Q: What does optB88-vdW//rev-vdW-DF2 give for WF₃ adsorbed on the W(110) surface (remark: the same calculation in rev-vdW-DF2 missed its lab check on binding energies)?
A: The harmonic Gibbs free energy of adsorption at 10 Pa and 200 °C is -3.94 eV, the harmonic Gibbs free energy of adsorption at 10 Pa and 300 °C is -3.65 eV and the harmonic Gibbs free energy of adsorption at 10 Pa and 400 °C is -3.36 eV.

Task: estimate the r2SCAN+rVV10//rev-vdW-DF2 result for BH₂Br adsorbed on the Mo(110) surface (remark: the same calculation in rev-vdW-DF2 missed its lab check on binding energies; some starts fell apart, so it may be short-lived).
Answer: harmonic Gibbs free energy of adsorption at 10 Pa and 200 °C -1.91 eV, harmonic Gibbs free energy of adsorption at 10 Pa and 300 °C -1.65 eV and harmonic Gibbs free energy of adsorption at 10 Pa and 400 °C -1.39 eV

Q: What does optB88-vdW//rev-vdW-DF2 give for CHF₃ adsorbed on the Rh(111) surface (remark: the same calculation in rev-vdW-DF2 missed its lab check on binding energies)?
A: The harmonic Gibbs free energy of adsorption at 10 Pa and 200 °C is 0.81 eV, the harmonic Gibbs free energy of adsorption at 10 Pa and 300 °C is 1.01 eV and the harmonic Gibbs free energy of adsorption at 10 Pa and 400 °C is 1.21 eV.

Task: estimate the rev-vdW-DF2 result for BH2Cl adsorbed on Ru(0001) (remark: this method missed its lab check on binding energies).
Answer: harmonic Gibbs free energy of adsorption at 10 Pa and 200 °C -1.38 eV, harmonic Gibbs free energy of adsorption at 10 Pa and 300 °C -1.12 eV and harmonic Gibbs free energy of adsorption at 10 Pa and 400 °C -0.86 eV

Q: What does RPBE//rev-vdW-DF2 give for CH₃NCH₂ on the Sc/Si-terminated ScSi(010) surface (c < a < b setting) (remark: the same calculation in rev-vdW-DF2 missed its lab check on binding energies; the program warned about an electronic state)?
A: The harmonic Gibbs free energy of adsorption at 10 Pa and 200 °C is 0.14 eV, the harmonic Gibbs free energy of adsorption at 10 Pa and 300 °C is 0.39 eV and the harmonic Gibbs free energy of adsorption at 10 Pa and 400 °C is 0.64 eV.

Task: estimate the optB88-vdW//rev-vdW-DF2 result for Hacac* on Cu(111) (Hacac: acetylacetone (enol)) (remark: the same calculation in rev-vdW-DF2 missed its lab check on binding energies).
Answer: harmonic Gibbs free energy of adsorption at 10 Pa and 200 °C 0.50 eV, harmonic Gibbs free energy of adsorption at 10 Pa and 300 °C 0.74 eV and harmonic Gibbs free energy of adsorption at 10 Pa and 400 °C 0.98 eV

Task: estimate the rev-vdW-DF2 result for AlI adsorbed on Al/Ni-terminated NiAl(110) (remark: this method missed its lab check on binding energies).
Answer: harmonic Gibbs free energy of adsorption at 10 Pa and 200 °C -1.18 eV, harmonic Gibbs free energy of adsorption at 10 Pa and 300 °C -0.93 eV and harmonic Gibbs free energy of adsorption at 10 Pa and 400 °C -0.69 eV

Task: estimate the RPBE//rev-vdW-DF2 result for HN(CH3)2 adsorbed on Al-terminated RuAl(100) (remark: the same calculation in rev-vdW-DF2 missed its lab check on binding energies).
Answer: harmonic Gibbs free energy of adsorption at 10 Pa and 200 °C 0.83 eV, harmonic Gibbs free energy of adsorption at 10 Pa and 300 °C 1.08 eV and harmonic Gibbs free energy of adsorption at 10 Pa and 400 °C 1.33 eV

Task: estimate the rev-vdW-DF2 result for SiBr₂(ads) on TiSi₂(021) (C49 structure, Si termination, a < c < b) (remark: this method missed its lab check on binding energies; some starts fell apart, so it may be short-lived).
Answer: harmonic Gibbs free energy of adsorption at 10 Pa and 200 °C -0.83 eV, harmonic Gibbs free energy of adsorption at 10 Pa and 300 °C -0.57 eV and harmonic Gibbs free energy of adsorption at 10 Pa and 400 °C -0.30 eV

Task: estimate the optB88-vdW//rev-vdW-DF2 result for atomic Cl adsorbed on N-terminated ε-TaN(10-11) (remark: the same calculation in rev-vdW-DF2 missed its lab check on binding energies).
Answer: harmonic Gibbs free energy of adsorption at 10 Pa and 200 °C -3.79 eV, harmonic Gibbs free energy of adsorption at 10 Pa and 300 °C -3.58 eV and harmonic Gibbs free energy of adsorption at 10 Pa and 400 °C -3.38 eV

Q: What does optB88-vdW//rev-vdW-DF2 give for HCN(ads) on β-Mo₂N(001) (Mo/N-term.) (remark: the same calculation in rev-vdW-DF2 missed its lab check on binding energies)?
A: The harmonic Gibbs free energy of adsorption at 10 Pa and 200 °C is -1.09 eV, the harmonic Gibbs free energy of adsorption at 10 Pa and 300 °C is -0.84 eV and the harmonic Gibbs free energy of adsorption at 10 Pa and 400 °C is -0.59 eV.

Task: estimate the optB88-vdW//rev-vdW-DF2 result for adsorbed Cl atom on TiN(100) with mixed N–Ti termination (remark: the same calculation in rev-vdW-DF2 missed its lab check on binding energies).
Answer: harmonic Gibbs free energy of adsorption at 10 Pa and 200 °C -3.04 eV, harmonic Gibbs free energy of adsorption at 10 Pa and 300 °C -2.84 eV and harmonic Gibbs free energy of adsorption at 10 Pa and 400 °C -2.64 eV

Task: estimate the optB88-vdW//rev-vdW-DF2 result for Hacac* on Ir(111) (Hacac: acetylacetone (enol)) (remark: the same calculation in rev-vdW-DF2 missed its lab check on binding energies).
Answer: harmonic Gibbs free energy of adsorption at 10 Pa and 200 °C 0.02 eV, harmonic Gibbs free energy of adsorption at 10 Pa and 300 °C 0.32 eV and harmonic Gibbs free energy of adsorption at 10 Pa and 400 °C 0.62 eV

Q: What does r2SCAN+rVV10//rev-vdW-DF2 give for AlH₂(CH₃)/θ-CuAl₂(001) (Al-terminated) (remark: the same calculation in rev-vdW-DF2 missed its lab check on binding energies)?
A: The harmonic Gibbs free energy of adsorption at 10 Pa and 200 °C is -0.83 eV, the harmonic Gibbs free energy of adsorption at 10 Pa and 300 °C is -0.56 eV and the harmonic Gibbs free energy of adsorption at 10 Pa and 400 °C is -0.30 eV.

Q: What does r2SCAN+rVV10//rev-vdW-DF2 give for CH₂NH on the mixed nickel/silicon-terminated NiSi (111) surface (remark: the same calculation in rev-vdW-DF2 missed its lab check on binding energies)?
A: The harmonic Gibbs free energy of adsorption at 10 Pa and 200 °C is -1.38 eV, the harmonic Gibbs free energy of adsorption at 10 Pa and 300 °C is -1.10 eV and the harmonic Gibbs free energy of adsorption at 10 Pa and 400 °C is -0.82 eV.

Task: estimate the r2SCAN+rVV10//rev-vdW-DF2 result for CH3F adsorbed on Al/Co-terminated CoAl(110) (remark: the same calculation in rev-vdW-DF2 missed its lab check on binding energies; the slab's lower magnetic state isn't used).
Answer: harmonic Gibbs free energy of adsorption at 10 Pa and 200 °C 0.75 eV, harmonic Gibbs free energy of adsorption at 10 Pa and 300 °C 0.94 eV and harmonic Gibbs free energy of adsorption at 10 Pa and 400 °C 1.13 eV

Task: estimate the r2SCAN+rVV10//rev-vdW-DF2 result for the Al(C₂H₅)₂(acac) fragment on mixed-terminated (Al/Ir) IrAl(110) (acac: acetylacetonate) (remark: the same calculation in rev-vdW-DF2 missed its lab check on binding energies; a bond is so stretched that an adsorbate may be little more than its pieces).
Answer: harmonic Gibbs free energy of adsorption at 10 Pa and 200 °C -0.64 eV, harmonic Gibbs free energy of adsorption at 10 Pa and 300 °C -0.26 eV and harmonic Gibbs free energy of adsorption at 10 Pa and 400 °C 0.12 eV

Q: What does optB88-vdW//rev-vdW-DF2 give for Si-terminated TiSi(210) (lattice constants b < c < a) with adsorbed TiBr₄ (remark: the same calculation in rev-vdW-DF2 missed its lab check on binding energies)?
A: The harmonic Gibbs free energy of adsorption at 10 Pa and 200 °C is -1.13 eV, the harmonic Gibbs free energy of adsorption at 10 Pa and 300 °C is -0.86 eV and the harmonic Gibbs free energy of adsorption at 10 Pa and 400 °C is -0.59 eV.

Q: What does r2SCAN+rVV10//rev-vdW-DF2 give for c-CH₂CH₂CH₂CH₂CH₂ on RhAl(110) with mixed Al/Rh termination (remark: the same calculation in rev-vdW-DF2 missed its lab check on binding energies)?
A: The harmonic Gibbs free energy of adsorption at 10 Pa and 200 °C is 0.47 eV, the harmonic Gibbs free energy of adsorption at 10 Pa and 300 °C is 0.71 eV and the harmonic Gibbs free energy of adsorption at 10 Pa and 400 °C is 0.96 eV.

Q: What does rev-vdW-DF2 give for Si₂H₆ adsorbate on Ni-terminated δ-Ni₂Si(100) (lattice axes b < a < c) (remark: this method missed its lab check on binding energies)?
A: The harmonic Gibbs free energy of adsorption at 10 Pa and 200 °C is -1.71 eV, the harmonic Gibbs free energy of adsorption at 10 Pa and 300 °C is -1.43 eV and the harmonic Gibbs free energy of adsorption at 10 Pa and 400 °C is -1.15 eV.

Q: What does optB88-vdW//rev-vdW-DF2 give for CH3I adsorbed on Co(0001) (remark: the same calculation in rev-vdW-DF2 missed its lab check on binding energies)?
A: The harmonic Gibbs free energy of adsorption at 10 Pa and 200 °C is 0.16 eV, the harmonic Gibbs free energy of adsorption at 10 Pa and 300 °C is 0.38 eV and the harmonic Gibbs free energy of adsorption at 10 Pa and 400 °C is 0.59 eV.

Task: estimate the rev-vdW-DF2 result for adsorbed TiF₄ on Al-terminated Al₃Ti(110) (remark: this method missed its lab check on binding energies).
Answer: harmonic Gibbs free energy of adsorption at 10 Pa and 200 °C -0.98 eV, harmonic Gibbs free energy of adsorption at 10 Pa and 300 °C -0.71 eV and harmonic Gibbs free energy of adsorption at 10 Pa and 400 °C -0.44 eV

Q: What does optB88-vdW//rev-vdW-DF2 give for AlH3(N(CH3)3) adsorbed on Ni(111) (remark: the same calculation in rev-vdW-DF2 missed its lab check on binding energies)?
A: The harmonic Gibbs free energy of adsorption at 10 Pa and 200 °C is -1.51 eV, the harmonic Gibbs free energy of adsorption at 10 Pa and 300 °C is -1.25 eV and the harmonic Gibbs free energy of adsorption at 10 Pa and 400 °C is -0.99 eV.

Task: estimate the RPBE//rev-vdW-DF2 result for the cyclo[C(CH₂)CHCHCHCH] ring adsorbed on Si-terminated PtSi(011) (b < a < c setting) (remark: the same calculation in rev-vdW-DF2 missed its lab check on binding energies).
Answer: harmonic Gibbs free energy of adsorption at 10 Pa and 200 °C -0.21 eV, harmonic Gibbs free energy of adsorption at 10 Pa and 300 °C 0.07 eV and harmonic Gibbs free energy of adsorption at 10 Pa and 400 °C 0.36 eV

Task: estimate the optB88-vdW//rev-vdW-DF2 result for adsorbed N₂ on Si-terminated NbSi₂(10-12) (remark: the same calculation in rev-vdW-DF2 missed its lab check on binding energies).
Answer: harmonic Gibbs free energy of adsorption at 10 Pa and 200 °C 0.66 eV, harmonic Gibbs free energy of adsorption at 10 Pa and 300 °C 0.88 eV and harmonic Gibbs free energy of adsorption at 10 Pa and 400 °C 1.10 eV

Task: estimate the rev-vdW-DF2 result for adsorbed SiI₃N(CH₃)₂ on Si-terminated Mo₅Si₃(110) (remark: this method missed its lab check on binding energies).
Answer: harmonic Gibbs free energy of adsorption at 10 Pa and 200 °C 0.41 eV, harmonic Gibbs free energy of adsorption at 10 Pa and 300 °C 0.70 eV and harmonic Gibbs free energy of adsorption at 10 Pa and 400 °C 0.98 eV

Q: What does optB88-vdW//rev-vdW-DF2 give for the HCHO–MoSi₂(110) adsorption system (tetragonal substrate, molybdenum/silicon surface termination) (remark: the same calculation in rev-vdW-DF2 missed its lab check on binding energies)?
A: The harmonic Gibbs free energy of adsorption at 10 Pa and 200 °C is -0.56 eV, the harmonic Gibbs free energy of adsorption at 10 Pa and 300 °C is -0.29 eV and the harmonic Gibbs free energy of adsorption at 10 Pa and 400 °C is -0.02 eV.

Task: estimate the optB88-vdW//rev-vdW-DF2 result for SiCl₂ on Ru/Si-terminated RuSi(110) (CsCl prototype) (remark: the same calculation in rev-vdW-DF2 missed its lab check on binding energies).
Answer: harmonic Gibbs free energy of adsorption at 10 Pa and 200 °C -1.17 eV, harmonic Gibbs free energy of adsorption at 10 Pa and 300 °C -0.92 eV and harmonic Gibbs free energy of adsorption at 10 Pa and 400 °C -0.66 eV

Task: estimate the rev-vdW-DF2 result for Co(CO)₃(NO) on the mixed cobalt/silicon-terminated CoSi (100) surface (remark: this method missed its lab check on binding energies; a pose with a barely broken bond is lower; some starts fell apart, so it may be short-lived).
Answer: harmonic Gibbs free energy of adsorption at 10 Pa and 200 °C -0.45 eV, harmonic Gibbs free energy of adsorption at 10 Pa and 300 °C -0.14 eV and harmonic Gibbs free energy of adsorption at 10 Pa and 400 °C 0.16 eV

Task: estimate the rev-vdW-DF2 result for adsorbed Al(C₂H₅)Cl₂ on Al-terminated Al₃Ta(110) (remark: this method missed its lab check on binding energies).
Answer: harmonic Gibbs free energy of adsorption at 10 Pa and 200 °C -0.70 eV, harmonic Gibbs free energy of adsorption at 10 Pa and 300 °C -0.42 eV and harmonic Gibbs free energy of adsorption at 10 Pa and 400 °C -0.15 eV

Q: What does r2SCAN+rVV10//rev-vdW-DF2 give for SiH3N(CH3)2 adsorbed on Si-terminated HfSi(210) (axes b < c < a) (remark: the same calculation in rev-vdW-DF2 missed its lab check on binding energies)?
A: The harmonic Gibbs free energy of adsorption at 10 Pa and 200 °C is -0.46 eV, the harmonic Gibbs free energy of adsorption at 10 Pa and 300 °C is -0.17 eV and the harmonic Gibbs free energy of adsorption at 10 Pa and 400 °C is 0.12 eV.